bare TiN (100) substrate, S atom (bonded to 2 O, and to Ti of the surface) of intact adsorbed SO2, coverage 0.86 per nm²
functional: RPBE ΔSCF on r2SCAN+rVV10 geometries
remark: not checked against measurements
S 2p3/2 BE shift from S with 2 bonded O neighbors in SO₂ vapor (WF of the adsorbate-free surface added): -7.35 eV

thermal ALD Co from Co(C5H5)2 and N₂O on Co(0001) substrates, doses: 10 Pa for 2 s then 100 Pa for 10 s, with 5 s purges
functional: a mean-field microkinetic model on RPBE//rev-vdW-DF2 (worse than guessing on published processes)
remark: this model missed its lab check; the model has no sink for the precursor's carbon, so any that stays limits growth; saturation is unsure, as dense layers rebuild the surface; no growth of Co; that may be false, as this functional puts deposition too far uphill
net Co loading per cycle at T = 100 °C: 0.00 atoms/nm²
net Co loading per cycle at T = 200 °C: 0.00 atoms/nm²
net Co loading per cycle at T = 300 °C: 0.00 atoms/nm²
net Co loading per cycle at T = 400 °C: 0.00 atoms/nm²

monoclinic hafnium(IV) oxide, (In_Hf–In_Hf) defect complex, charge -1, spin 1/2, about C1 symmetry, nucleus: O with 2 Hf at 2.01 to 2.13 Å and 1 In at 2.11 Å, 2.78 Å from the atom with the most spin
functional: HSE
remark: this charge is never the stable one
atomic p spin population ρp (PAW sphere): 0.038 electrons

Mn_Si substitutional defect at the (101) twin boundary of MnP-type NiSi, 1.98 solute atoms per nm²
functional: r²SCAN
remark: a lower structure may exist
nearest-neighbor Mn-Ni distance (shortest): 2.45 Å
nearest-neighbor Mn-Si distance (shortest): 2.75 Å
Bader charge of the Mn solute: 0.85 e
grain boundary expansion relative to the clean boundary, measured along the boundary normal: 0.05 Å
magnetic moment of the Mn solute: 3.94 μ_B

the aqueous cleavage of the Ga-O bond of GaCl2(H2O)-OGa(OH)2(H2O) (a cluster model of Ga2O3) by water, 3 further explicit waters, in pure water, hydrolysis
functional: B3LYP-D4/C-PCM
remark: this method missed its lab check; the metal has fewer neighbors than in many solids, so may react far more easily than its film; the metal may hold too few waters; ωB97M-V's barriers on metals are below measured ones; forms with a further bridge, which can be much lower, were left out
Gibbs free energy increase at 25 °C between the two points that define the ωB97M-V barrier: 38.8 kJ mol⁻¹

SiH2Cl adsorbed on Co/Si-terminated CoSi(100) precovered with 1.3 iPr-amd per nm², 1.56 nm² cell, iPr-amd: N,N'-diisopropylacetamidinate
functional: RPBE//rev-vdW-DF2
remark: the same calculation in rev-vdW-DF2 missed its lab check on clean surfaces
formation energy taking SiH₄(g), HCl(g) and H₂(g) as reference states: -1.33 eV

5-atom Cu cluster on Si(100)-(2×1):Cl with one Cl on each dimer atom, lowest form found, unreacted with the surface
functional: GGA-PBEsol
remark: the same calculation in r2SCAN+rVV10 missed its lab check; an atom lies within the surface; rests on an intact structure that is metastable against reacting with the surface
E_frag (3 + 2 atoms, fragments adsorbed): 0.71 eV

the transition state for diffusion of O into the Co/Si-terminated CoSi2(110) surface, 1.2 O atoms/nm², between its most stable site up to 2.15 Å deep and that 2.15 to 4.3 Å deep
functional: rev-vdW-DF2
frozen-host vibration frequency of the oxygen atom for the softer of its two modes transverse to the path: 382 cm^-1
higher of the two O vibrational frequencies perpendicular to the path (host atoms fixed): 662 cm^-1

amorphous indium gallium zinc oxide with an atomic ratio of In:Ga:Zn = 2:3:1, O atom (bonded to 1 In and 2 Ga; 2.84 Å from the defect) (the lower in coupling of 2 such) at an O vacancy holding two H (charge 0; as two H on metals; the missing O was bonded to 1 In and 2 Ga; nearest metals Ga at 1.8 Å, In at 2.2 Å, Ga at 2.4 Å, Ga at 3.4 Å and Ga at 3.8 Å)
functional: HSE06 on r2SCAN geometries
remark: such values missed their lab check; a learned potential made the glass
¹⁷O NMR quadrupolar coupling parameter C_Q: 4.71 MHz

GaP (space group F-43m), C on P's site at the Ga core of the Lomer edge dislocation, Burgers vector 1/2⟨110⟩, line along ⟨110⟩, glide plane (001), core structure: 5/7 ring, one defect per 15.4 Å of line
functional: HSE06 on r2SCAN geometries
remark: not checked against measurements; the crystal between the cell's cores is strongly sheared
most stable charge state at the dislocation core with the Fermi level at mid-gap: -1 e
most stable charge state in the bulk with the Fermi level at mid-gap: -1 e

clean (110) face of SnO₂ in the tetragonal rutile structure, etch step *SnCl2 + HCl(g) → *SnCl2-Cl + H (on 1 O) (HCl splitting its H-Cl bond; once the site has reacted with 2 HCl), 1.29 nm² cell
functional: rev-vdW-DF2//r2SCAN+rVV10
remark: not checked against measurements; a surface atom is also pulled from its site; other bonds change too; sensitive to the slab's thickness; the product isn't quite the equation's
energy change on forming the product from the separated reactants: -1.91 eV

α-quartz SiO2(10-10) with 7.6 vicinal silanols per nm², ordered monolayer of the silanetriol C4H12O3Si (O-H* + R-Si(OH)3 → O-Si(OH)2R* + H2O, R = butyl), 3.82 molecules per nm², 1 per cell
functional: rev-vdW-DF2
remark: this kind of calculation missed its lab check; such tilts were far too large; the silanes aren't cross-linked
tail tilt angle θ from the surface normal: 49 degrees

adsorbed SiH₂I₂ on the silicon-terminated (111) surface of NiSi₂ already bearing 5.2 CH₂CHCH₂ per square nanometer, 1.15 nm² cell
functional: rev-vdW-DF2
remark: the surface itself rearranges; the layer has a lower arrangement that the search missed; the search may have missed a lower arrangement of the layer
Bader net charge Q_ads: 0.04 e
change in surface work function after adsorption: -0.02 eV
maximum harmonic vibrational wavenumber of the adsorbate: 2193 cm^-1

unsupported (0001) film of hexagonal (P-3m1) La₂O₃, 6 cation layers thick, indexed on a 3.9 × 3.9 × 6.1 Å cell, 2×2 cell, bare, doped with 1 Si for La and 1 N for O per 53 Å² cell, dopants in the outermost cation layer
functional: r2SCAN on r2SCAN+rVV10 geometries
remark: the same calculation in r2SCAN+rVV10 missed its lab check; includes a lasting rearrangement of the host
segregation energy E_seg with respect to the middle of the film (negative values favor segregation): -1.641 eV per Si

amorphous indium gallium zinc oxide with an atomic ratio of In:Ga:Zn = 3:1:2, O atom (neighbours Zn at 1.93 Å (which has 4 O), Zn at 2.11 Å (4 O), In at 2.18 Å (5 O), In at 2.33 Å (5 O); 2.49 Å from the defect) at an O vacancy (charge +2; the missing O was bonded to 1 In and 3 Zn; nearest metals Zn at 2.2 Å, In at 2.3 Å, Zn at 2.5 Å, Zn at 2.5 Å and Zn at 3.4 Å), 1 eV broadening, energy scale calibrated to ZnO's measured peak
functional: r2SCAN with a full core hole
remark: such values missed their lab check; a learned potential made the glass
photon energy of the 5th of 5 absorption maxima at the oxygen K edge: 545.5 eV

adsorbed Ti(CH₃)Cl₃ splitting into adsorbed TiCl₃ and adsorbed CH₃ on the Al-terminated (110) facet of Al₃Ti, precovered with 5.7 C₂H₅ nm⁻², 1.4 nm² cell
functional: optB88-vdW//rev-vdW-DF2
remark: the same calculation in rev-vdW-DF2 missed its lab check on clean surfaces' barriers; the program warned about an electronic state; the layer rearranges into a higher form than its reference, and a lower one may exist; a lower path may have been missed; only an estimate, as no saddle converged
ETS relative to the gas-phase reactant: 1.46 eV

oxygen vacancy with incorporated fluorine near the interface between amorphous Al₂O₃ and the amorphous SiO₂ beneath it, 1.7 Å into the amorphous SiO2 from interface 1
functional: r²SCAN
remark: one site in one model; includes a wider rearrangement of the stack; not checked against measurements
binding energy relative to interstitial F 4.7 Å into amorphous SiO₂, bound positive, Fermi level at the amorphous Al₂O₃ conduction band edge: 0.33 eV

B3 aluminium arsenide, Va_Al center, net spin 1 μB at charge -2 and 0 μB at charge -3
functional: DD-r2SCAN
remark: from an extrapolated curve; such barriers missed their lab check, and real ones can be far lower
classical h⁺ capture barrier (CCD curve crossing, q_initial = -3): 1.72 eV

Lu₂Ni₂In (space group Cmmm), averaged over orientations, single crystal with fully diffuse surfaces, with the a axis shorter than b
functional: RPBE + a Boltzmann size-effect model
remark: not checked against measurements; its bulk resistivity comes from a calculation that missed its lab check
film resistivity ρ at t = 5 nm, T = 295 K: 37.0 micro-ohm cm
film resistivity ρ at t = 10 nm, T = 295 K: 27.9 micro-ohm cm
film resistivity ρ at t = 20 nm, T = 295 K: 23.2 micro-ohm cm
film resistivity ρ at t = 50 nm, T = 295 K: 20.5 micro-ohm cm

cubic boron monoarsenide (space group F4̄3m), Bi_B center, in its lowest form at each charge
functional: DD-r2SCAN
remark: not checked against measurements
relaxation volume (charge state +2, electron reservoir at the VBM): 29.0 Å³
V_rel (q = +2, EF = CBM): 26.9 Å³
biaxial strain coefficient of the formation energy ((001) plane, tensile strain positive) in charge state +2, Fermi energy at the valence-band maximum: -404 meV/%
formation energy change per unit tensile strain under [110] uniaxial stress, q = +2, EF at the valence band maximum: -199 meV/%

tungsten silicide (space group I4/mmm), palladium diffusing by the vacancy mechanism, on Si's site, paired with a vacancy of Si
functional: r²SCAN
net atomic charge of Pd from Bader analysis, lowest-energy state: -0.61 e
Pd magnetic moment in the lowest-energy configuration: 0 μ_B
defect relaxation volume in the ground state: 2.8 Å³
closest Pd-Si contact in the lowest-energy structure: 2.47 Å
closest Pd-W contact in the lowest-energy structure: 2.65 Å

H_i in a-In-Si-Zn-O (In:Si:Zn = 3:1:2)
functional: HISS
remark: a learned potential made the glass; the activation energy is too high, to judge by measurements on In-Ga-Zn oxides
SD across samples of the long-range migration barrier (from the deepest site), charge +1: 0.19 eV

amorphous ternary oxide containing indium and zinc in a mole ratio of 1 to 2, O atom (of those within 4 Å) whose 1s level changes most at an O vacancy (charge +2)
functional: HSE06 ΔSCF on r2SCAN geometries
remark: not checked against measurements; a learned potential made the glass; without the cell's charged background, about 0.2 eV higher per unit of positive charge; some sites aren't minima in HSE06; some sites include a lasting rearrangement of the glass
O 1s ⟨ΔEb⟩ over 31 sites (zero at the mean O binding energy of the film without defects): 0.33 eV
O 1s core-level binding energy shift relative to the O average in the defect-free film (minimum over 31 sites): -0.90 eV
O 1s core-level binding energy shift relative to the O average in the defect-free film (maximum over 31 sites): 1.04 eV
chemical shift of the O 1s binding energy with respect to its average in the defect-free film, averaged over the 3 O atoms bound to 2 In and 1 Zn: -0.04 eV
chemical shift of the O 1s binding energy with respect to its average in the defect-free film, averaged over the 8 O atoms bound to 2 In and 2 Zn: 0.31 eV
chemical shift of the O 1s binding energy with respect to its average in the defect-free film, averaged over the 10 O atoms bound to 1 In and 3 Zn: 0.48 eV

an O vacancy with added 2 H near the interface of SiO2 on Si(001) (model 3), 1.8 Å into the amorphous SiO2 from interface 1
functional: r²SCAN
remark: one site in one model; its depth differs with its charge; not checked against measurements
−ΔE for the capture of 2 free H atoms, with q = 0 before and after capture: 5.44 eV
Eb relative to 2 isolated H atoms (Eb > 0 if bound), EF at the valence band maximum of Si: 5.44 eV
E_bind (positive = bound) referenced to 2 H atoms in vacuum, EF = (E_VBM + E_CBM)/2 of Si: 5.44 eV
energy to remove 2 H atoms to the free-atom limit, Fermi level at the bottom of the Si conduction band: 5.44 eV

amorphous ternary oxide containing indium and gallium in a mole ratio of 2 to 1, O atom (bonded to 3 In; 3.12 Å from the defect) at an O vacancy (charge +2; the missing O was bonded to 2 In and 1 Ga; nearest metals Ga at 2.6 Å, In at 2.6 Å, In at 2.8 Å, In at 3.2 Å and In at 3.4 Å)
functional: r²SCAN
remark: not checked against measurements; a learned potential made the glass; includes a lasting rearrangement of the glass; without the cell's charged background, about 0.2 eV higher per unit of positive charge; with the core hole its sign may differ
O 1s BE shift (initial state only) vs. mean O BE of the defect-free film: -0.01 eV
initial-state chemical shift of the O 1s XPS binding energy from the same atom's defect-free value: 0.29 eV

HfI4 adsorbed on Si-terminated HfSi(210) (axes b < c < a)
functional: r2SCAN+rVV10//rev-vdW-DF2
remark: the same calculation in rev-vdW-DF2 missed its lab check
adsorption energy E_ads (negative = bound): -3.56 eV
formation energy w.r.t. Hf(s) + HI(g) + H₂(g): -8.87 eV

a regular Hf atom (as a self-trapping site) near the interface of HfO2/SiO2 on Si(110), 1.8 Å into the amorphous HfO2 from interface 3, the second interface of SiO2 with HfO2, at a site bonded to 5 O
functional: HISS
remark: one site in one model; shallow levels aren't counted
stable charge state throughout the Si band gap: 0.00 e

antipolar Pbca-Hf₀.₅Zr₀.₅O₂ with 12.5% of the host cations replaced by gadolinium and 3.12% of the oxygen sites left vacant to compensate, clamped to the polar phase's (001) plane at 0% biaxial strain, in its own lowest orientation, one quasi-random Hf14Zr14Gd4O62 cell
functional: r2SCAN+rVV10
remark: not checked against measurements
total energy relative to the ferroelectric orthorhombic (Pca2_1) film: -0.9 meV per formula unit

α-In₂Se₃-type monolayer In₂SeTe₂ (Se-In-Te-In-Te, bottom to top), the polar form is the one with its fourfold metal below, in the reversed form with its fourfold metal above, on the polar form's lattice
functional: GGA-PBEsol
remark: not checked against measurements
calculated energy band gap: 0.64 eV

amorphous HfO₂/amorphous In₂O₃ heterostructure, In atom (bonded to 5 O at 2.03 to 2.50 Å; 2.4 Å from the defect's centre; 3.1 Å into the amorphous In2O3 from the interface) at an O vacancy (charge 0; 1.3 Å into the amorphous In2O3 from the interface) in a stack
functional: r2SCAN ΔSCF on HSE06 geometries
remark: atoms' shifts narrowly missed their lab check; one small model of the interface
ΔEB(In 3d) referenced to the average line position inside the a-In₂O₃ layer without the defect: -0.11 eV

polar orthorhombic (Pca21) HfO2 with Ti on 12.5% of the cation sites, (001) film at 0% biaxial strain, one quasi-random Hf28Ti4O64 cell, uniform polarization reversal with the polar and spacer layers swapping roles
functional: HSE06 on r2SCAN+rVV10 geometries
remark: not checked against measurements; may be too low, as this method's own top may lie elsewhere
polarization switching barrier: 24.5 meV per formula unit

ZrF₄ (amorphous), reaction Zr(NMe2)2* + F* + HNMe2(g) → Zr(NMe2)3* + HF(g) at a top Zr atom (originally bonded to 6 F), 1.39 nm² cell
functional: RPBE//r2SCAN+rVV10
remark: not checked against measurements; a state may be metastable; one site of one small amorphous model
energy change on ligand uptake: 1.33 eV